According to r²SCAN, Al12LaSrBaLi4CsN16 (I-4) has a net magnetic moment μ of 0.00 μ_B/atom.

According to r²SCAN, Sr5In4 (C2/m) has a net magnetic moment μ of 0.00 μ_B/atom.

According to r²SCAN, AuBaGe (P63/mmc) (remark: the magnetic order is undecided) has a net magnetic moment μ of 0.05 μ_B/atom.

At the r²SCAN level, Ba4RbO4 (I4/m) (remark: the magnetic order is undecided) shows a net magnetic moment μ of 0.10 μ_B/atom.

At the r2SCAN+U level, Fe2HgO4 (Fd-3m) shows a net magnetic moment μ of 0.00 μ_B/atom.

At the r2SCAN+rVV10 level, Bi6As10O23 (P1) shows a net magnetic moment μ of 0.00 μ_B/atom.

According to r²SCAN, La4PdGa12 (Im-3m) has a net magnetic moment μ of 0.00 μ_B/atom.

At the r²SCAN level, ZrHf2MgC2N2 (I4/mmm) shows a net magnetic moment μ of 0.00 μ_B/atom.

At the r2SCAN+rVV10 level, AgLi2I3 (C2/m) shows a net magnetic moment μ of 0.00 μ_B/atom.

At the r2SCAN+rVV10 level, Ga12RbAs11 (Pm-3n) shows a net magnetic moment μ of 0.00 μ_B/atom.

According to r²SCAN, SrK2TeI2 (Ibam) has a net magnetic moment μ of 0.00 μ_B/atom.

At the r²SCAN level, IrFeSi (Pnma) shows a net magnetic moment μ of 1.01 μ_B/atom.

According to HSE06+D3, CdCl2·H2O (C2/m) has a net magnetic moment μ of 0.00 μ_B/atom.

According to PBEsol, Y2CdGa3Ge (P-3m1) has a net magnetic moment μ of 0.00 μ_B/atom.

According to r²SCAN, GaTi4C3Te (R3m) has a net magnetic moment μ of 0.00 μ_B/atom.

According to r²SCAN, PtNi (P-3m1) (remark: the magnetic order is undecided) has a net magnetic moment μ of 0.00 μ_B/atom. In experiments on PtNi (disordered, Fm-3m), the saturation moment per atom is 0.25 μB (disordered, vibrating sample magnetometer).

At the r²SCAN level, K2N2O5 (P1) shows a net magnetic moment μ of 0.00 μ_B/atom.

At the r²SCAN level, LiCuP2O6 (C2/c) shows a net magnetic moment μ of 0.00 μ_B/atom.

According to r2SCAN+rVV10, corundum-type Mg4Ta2O9 (P-3c1) has a net magnetic moment μ of 0.00 μ_B/atom.

At the r²SCAN level, KF (F-43m) shows a net magnetic moment μ of 0.00 μ_B/atom.

According to r2SCAN+rVV10, VNaK2Se4 (Fddd) has a net magnetic moment μ of 0.00 μ_B/atom.

According to HSE06+D3, P2Te3 (P21/c) has a net magnetic moment μ of 0.00 μ_B/atom.

At the r²SCAN level, Ho2Ge2O7 (C2/m) (remark: 4f moments left out) shows a net magnetic moment μ of 0.00 μ_B/atom.

According to r2SCAN+rVV10, LiBiO4H2 (Pm) has a net magnetic moment μ of 0.00 μ_B/atom.

According to r²SCAN, Ir12Y2Si7 (P-6) has a net magnetic moment μ of 0.00 μ_B/atom.

According to r²SCAN, CrLu2O6 (C2/c) has a net magnetic moment μ of 0.00 μ_B/atom.

At the r²SCAN level, Sn4AuNi8Te8 (P63/mmc) shows a net magnetic moment μ of 0.00 μ_B/atom.

At the r²SCAN level, RuAlLa2O6 (P21/c) (remark: the magnetic order is undecided) shows a net magnetic moment μ of 0.10 μ_B/atom.

At the r²SCAN level, NaLiAl2Te4 (I-4) shows a net magnetic moment μ of 0.00 μ_B/atom.

At the r²SCAN level, Mg2Ag2O3 (R-3m) shows a net magnetic moment μ of 0.00 μ_B/atom.

At the r²SCAN level, Mg2Ag3AsO6 (P63/mcm) shows a net magnetic moment μ of 0.00 μ_B/atom.

According to r2SCAN+rVV10, PdZnF6 (R-3) has a net magnetic moment μ of 0.00 μ_B/atom.